We ran r2SCAN+rVV10 on substitutional As on the S site (As_S) in Zr3SSe4Te (space group P3m1) (1 in 4) and found that its substitution energy is 2.22 eV.

We ran HSE06 on substitutional Si on the Al site (Si_Al) in Ag4Zn2Al (space group Cmmm) (1 in 4) (remark: doubtful) and found that its substitution energy is 0.64 eV.

When substitutional Ge on the N site (Ge_N) (3-fold site) in mercury(II) cyanamide (space group P21/c) (1 in 16) is calculated with HSE06 (remark: doubtful: it includes the strain energy of another functional's geometry), the substitution energy is 1.32 eV.

When substitutional B on the N site (B_N) (next to 6 Mo) in NbMo2CrN4 (space group P3m1) (1 in 16) is calculated with r2SCAN+rVV10, the substitution energy is 0.53 eV.

When Re substituting for W in WMo2Cr (space group P4mm) (1 in 8) is calculated with PBEsol, the substitution energy is 0.10 eV.

We ran r2SCAN+SOC on substitutional Zr on the W site (Zr_W) in TaWGeSi3 (space group P4mm) (1 in 4) and found that its substitution energy is -0.40 eV.

We ran PBEsol on substitutional Cu on the Mg site (Cu_Mg) (site 2 of 2) in Mg2Cd4SeTe5 (space group Pmm2) (1 in 4) and found that its substitution energy is 2.19 eV.

We ran vdW-DF2 on substitutional Bi on the Te site (Bi_Te) in VPt2Se4Te2 (space group C2/m) (1 in 6) (remark: doubtful: it includes the strain energy of another functional's geometry) and found that its substitution energy is 0.20 eV.